Calculations on defect complex of C_O and H near the interface of amorphous HfO2 on amorphous InGa3Zn2O8 (6.8 Å into the amorphous InGa3Zn2O8 from interface 2) with HSE (remark: one site in one model; one charge is only metastable; includes a wider rearrangement of the stack; an unsure charge correction; this method missed its lab check) yield an ε(+3/+2) − E_VBM, a-InGa3Zn2O8 of 4.07 eV.
With HISS, we obtain for N_O defect near the interface between amorphous Al2O3 and the amorphous InGa3Zn2O8 beneath it (5.2 Å into the amorphous Al2O3 from interface 1, at a site bonded to 4 Al) (remark: one site in one model; includes a wider rearrangement of the stack; not converged with the cell's size; the same calculation in HSE06 missed its lab check) an ε(+5/+3) − E_VBM, a-InGa3Zn2O8 of 2.01 eV and an ε(+3/+1) − E_VBM, a-InGa3Zn2O8 of 2.42 eV.